Calculations on an inhibitor layer of phenol (bound by phenol + OH* → C6H5O* + H2O) on amorphous SiO₂ surface with an OH density of 4.1 nm⁻² (1.45 nm² cell) with rev-vdW-DF2//r²SCAN+rVV10 (remark: r2SCAN+rVV10 missed its lab check on layers' densities and losses; one patch of a glass that a learned potential made; the slab has a lower form; this layer may not form) yield a saturation coverage (until sites run out or further molecules gain over 0.7 eV less than the first) of 4.1 molecules per nm².